DFT results

r2SCAN ΔSCF on r2SCAN+rVV10 geometries run on bare bixbyite In2O3(111), surface In atom (bonded to 5 O, and to O of the adsorbate; 1.3 Å below the adsorbate-free surface's top heavy atom; one of 2 alike) beside the adsorbed product of the step MoO2Cl2 → MoO2Cl* + Cl*, coverage 0.56 per nm² (remark: its lab check passed, but had no case like this; its calibration, in a metal, may not carry over; the product may have lower forms) finished: core-level In 3d5/2 binding energy (from the vacuum level of the adsorbate-free surface, calibrated to one measured line) = 449.44 eV
PBEsol ΔSCF on r2SCAN+rVV10 geometries run on SiO2(101) (α-cristobalite, single SiOH: 4.9 nm⁻²), In atom (bonded to 3 C, and to O of the surface) of intact adsorbed InMe3, coverage 0.61 per nm² (remark: its lab check passed, but had no case like this; its calibration, in a metal, may not carry over) finished: core-level In 3d5/2 binding energy (from the vacuum level of the adsorbate-free surface, calibrated to one measured line) = 449.46 eV
r2SCAN ΔSCF on r2SCAN+rVV10 geometries run on amorphous InGaZnO4 bearing 6.9 OH groups per square nanometer, surface In atom (bonded to 4 O, and to Cl of the adsorbate; 1.3 Å below the adsorbate-free surface's top heavy atom) beside reacted HCl (split into Cl (on In) and H (on O)), coverage 0.86 per nm² (remark: its lab check passed, but had no case like this; one small patch, and a learned potential made the glass; the surface is metastable, as it has a lower form; its calibration, in a metal, may not carry over; other products may be lower) finished: core-level In 3d5/2 binding energy (from the vacuum level of the adsorbate-free surface, calibrated to one measured line) = 449.63 eV
HSE06 ΔSCF on r2SCAN+rVV10 geometries run on Si(100)-(2×1) with two H atoms per dimer, one at each end, In atom (in C2H6In; bonded to 2 C, and to Si of the surface) of the adsorbed product of the step Si-H* + InMe3 → Si-InMe2* + CH4, coverage 0.85 per nm² (remark: its lab check passed, but had no case like this; its calibration, in a metal, may not carry over; the product may have lower forms) finished: core-level In 3d5/2 binding energy (from the vacuum level of the adsorbate-free surface, calibrated to one measured line) = 449.29 eV
PBEsol ΔSCF on r2SCAN+rVV10 geometries run on bare, unpassivated (100) MgO, In atom (bonded to 3 C, and to O of the surface) of intact adsorbed InMe3, coverage 0.71 per nm² (remark: its lab check passed, but had no case like this; its calibration, in a metal, may not carry over) finished: core-level In 3d5/2 binding energy (from the vacuum level of the adsorbate-free surface, calibrated to one measured line) = 448.46 eV
PBEsol ΔSCF on r2SCAN+rVV10 geometries run on gaseous (cyclopentadienyl)indium (InCp), In atom (bonded to 5 C), isolated molecule (remark: its lab check passed, but lacked some of these elements; its calibration, in a metal, may not carry over) finished: core-level In 3d5/2 binding energy (from the vacuum level, calibrated to one measured line) = 450.65 eV
PBEsol ΔSCF on r2SCAN+rVV10 geometries run on hydroxylated α-Al2O3(0001) surface with 15.3 bridging OH groups per nm², In atom (bonded to 3 C, and to O of the surface) of intact adsorbed InEt3, coverage 0.73 per nm² (remark: its lab check passed, but had no case like this; its calibration, in a metal, may not carry over) finished: core-level In 3d5/2 binding energy (from the vacuum level of the adsorbate-free surface, calibrated to one measured line) = 448.16 eV
RPBE ΔSCF on r2SCAN+rVV10 geometries run on Ru(0001), with a quarter layer of O in hcp hollows (2×2), In atom (bonded to 3 Ru of the surface) of reacted InCl3 (split into In (on Ru) and 3 × Cl (on Ru)), coverage 0.99 per nm² (remark: its lab check passed, but had no case like this; its calibration, in a metal, may not carry over; other products may be lower) finished: core-level In 3d5/2 binding energy (from the Fermi level, calibrated to one measured line) = 443.94 eV